Crystal & Symmetry & Case & Theory & Result \\
\hline
Ga$_{7}$MgLa$_{8}$O$_{24}$ & P$\bar{1}$ & - & DFT (PBEsol) & density ρ 7.06 g cm⁻³; D(E$_{F}$) 0.43 per eV per atom \\
Sc$_{6}$SbS$_{4}$ & Cmcm & (130) surface plane & r2SCAN meta-GGA & r2SCAN E$_{ads}$(H$_{2}$, molecular) -0.21 eV \\